(10-10) wurtzite indium(III) phosphide surface, film thickness 14.6 Å; revPBE+D3(BJ) (remark: doubtful: it includes the strain energy of another functional's geometry); surface energy: 0.83 J/m² [experimental value: InP (F-43m): surface energy 0.86 J/m² ((110) face, fracture surface energy)]
(11-20) CuPt-ordered InAs0.5Sb0.5 surface [R3m], film thickness 6.7 Å; DFT (PBEsol); surface energy: 0.49 J/m²
InSc2BN4 [Cm], (010) surface, 5.2 Å film; DFT (PBE) (remark: doubtful: it includes the strain energy of another functional's geometry); surface energy: 0.91 J/m²
K2MoCl6 [Fm-3m], (111) surface, 22.5 Å film; PET-OMat-S (machine-learned potential); surface energy: 0.04 J/m²